First-principles data

[optB88-vdW//rev-vdW-DF2] the reaction SiHI* → SiI* + H* on Si-terminated TaSi2(10-12) (remark: the same calculation in rev-vdW-DF2 missed its lab check): barrier height from the adsorbed reactant to the transition state = 0.03 eV
[rev-vdW-DF2] the reaction CH2NH2* → CH2* + NH2* on Si-terminated tetragonal MoSi2(112) (remark: this method missed its lab check): barrier height from the adsorbed reactant to the transition state = 1.01 eV
[RPBE//rev-vdW-DF2] decomposition of adsorbed CH2C to adsorbed CH2 and adsorbed atomic carbon over the Si-terminated (021) surface of C49-phase TiSi2 (lattice constants a < c < b): barrier height from the adsorbed reactant to the transition state = 1.13 eV
[rev-vdW-DF2] the reaction Pt(MeCp)(CH3)* → Pt(MeCp)* + CH3* on Si-terminated PtSi(011) (axes b < a < c) (remark: this method missed its lab check): barrier height from the adsorbed reactant to the transition state = 0.19 eV
[r2SCAN+rVV10//rev-vdW-DF2] HCO(a) → CH(a) + O(a) on the Cu(111) facet (remark: the same calculation in rev-vdW-DF2 missed its lab check): barrier height from the adsorbed reactant to the transition state = 1.41 eV
[RPBE//rev-vdW-DF2] CHCO* fragmentation step giving CH* + CO* on an Ir(111) slab: barrier height from the adsorbed reactant to the transition state = 0.39 eV
[r2SCAN+rVV10//rev-vdW-DF2] the reaction SiIN(C(CH3)(NCH(CH3)2))(CH(CH3)2)* → iPr-amd* + SiI* on Ni/Si-terminated NiSi(111), iPr-amd: N,N'-diisopropylacetamidinate (remark: the same calculation in rev-vdW-DF2 missed its lab check; the surface itself rearranges; the saddle has no imaginary mode on a rigid slab; the saddle is mainly another motion than the bond's breaking): barrier height from the adsorbed reactant to the transition state = 0.35 eV
[r2SCAN+rVV10//rev-vdW-DF2] the reaction H2* → 2 H* on Al/Ni-terminated NiAl(110) precovered with 12.8 Al per nm², 0.94 nm² cell (remark: the same calculation in rev-vdW-DF2 missed its lab check on clean surfaces' barriers): barrier height from the adsorbed reactant to the transition state = 0.99 eV, reverse activation barrier from the separately adsorbed products = 1.24 eV, ETS relative to the gas-phase reactant = 0.95 eV, transition-state destabilisation relative to the clean surface, both energies referenced to the gas (positive = less stable) = 0.97 eV
[rev-vdW-DF2] the reaction cyclo[CH2CHCHCHCHCH]* → C6H6* + H* on Mo/N-terminated β-Mo2N(001) (remark: this method missed its lab check): barrier height from the adsorbed reactant to the transition state = 0.22 eV
[RPBE//rev-vdW-DF2] F–H bond scission in adsorbed HF on Mo(321) with a F precoverage of 10.8 × 10^14 cm⁻², lateral cell area: 1.11 nm² (remark: the barrier may be too high, as the path starts above the reactants' lowest state): barrier height from the adsorbed reactant to the transition state = 0.87 eV, reverse activation barrier from the separately adsorbed products = 1.23 eV, ETS relative to the gas-phase reactant = 0.88 eV
[RPBE//rev-vdW-DF2] SiH2F(ads) → SiHF(ads) + H(ads) on CoSi(100) with mixed Co/Si termination (remark: the top lies below the separated reactants or products): barrier height from the adsorbed reactant to the transition state = 0.26 eV
[optB88-vdW//rev-vdW-DF2] CNC(CH2)NC* fragmentation step giving CH2CNC* + CN* on an Ru(0001) slab (remark: the same calculation in rev-vdW-DF2 missed its lab check): barrier height from the adsorbed reactant to the transition state = 1.07 eV
[RPBE//rev-vdW-DF2] the reaction AlCl2F* → AlClF* + Cl* on Al-terminated Al3Ti(110): barrier height from the adsorbed reactant to the transition state = 0.28 eV, ETS relative to the gas-phase reactant = -1.09 eV
[RPBE//rev-vdW-DF2] reaction Rh(Cp)* → Rh* + (Cp)* on Rh(111) precovered with 7.9 CO per nm², lateral cell area: 1.01 nm² (remark: a lower path may have been missed; DFT didn't follow the whole path): barrier height from the adsorbed reactant to the transition state = 2.85 eV, reverse activation barrier from the separately adsorbed products = 1.17 eV
[r2SCAN+rVV10//rev-vdW-DF2] CH3C(CH)CH2_ads → CH3C(C)CH2_ads + H_ads on aluminum-terminated Al3Ta(110) (remark: the same calculation in rev-vdW-DF2 missed its lab check): barrier height from the adsorbed reactant to the transition state = 0.77 eV
[RPBE//rev-vdW-DF2] the reaction Ti(N(CH3)2)(NH2)* → Ti(N(CH3)2)(NH)* + H* on N/Ti-terminated TiN(100) (remark: the barrier may be too low, as DFT didn't follow the whole path): barrier height from the adsorbed reactant to the transition state = 0.84 eV
[optB88-vdW//rev-vdW-DF2] CH3CH2C_ads → CH3CHC_ads + H_ads on silicon-terminated NiSi2(111) (remark: the same calculation in rev-vdW-DF2 missed its lab check): barrier height from the adsorbed reactant to the transition state = 0.86 eV
[rev-vdW-DF2] the reaction SiClCH2CHCH2* → CH2CHCH2* + SiCl* on Si-terminated MnP-type RhSi(011) (axes b < a < c) (remark: this method missed its lab check): barrier height from the adsorbed reactant to the transition state = 0.72 eV
[RPBE//rev-vdW-DF2] reaction Al(CH3)2(Cp)* → Al(CH3)2* + (Cp)* on Al/Rh-terminated RhAl(110) (remark: only an estimate, as no saddle converged): barrier height from the adsorbed reactant to the transition state = 0.13 eV, ETS relative to the gas-phase reactant = -0.38 eV
[rev-vdW-DF2] the reaction SiCl2F2* → SiClF2* + Cl* on Si-terminated NbSi2(10-12) (remark: this method missed its lab check): barrier height from the adsorbed reactant to the transition state = 0.41 eV, ETS relative to the gas-phase reactant = 0.08 eV
[RPBE//rev-vdW-DF2] the reaction AlH2(N(CH3)2)* → AlH2* + N(CH3)2* on Al-terminated γ-TiAl(110): barrier height from the adsorbed reactant to the transition state = 0.81 eV, ETS relative to the gas-phase reactant = -0.68 eV
[RPBE//rev-vdW-DF2] AlHF(ads) → AlF(ads) + H(ads) on CoAl(110) with mixed Al/Co termination: barrier height from the adsorbed reactant to the transition state = 0.01 eV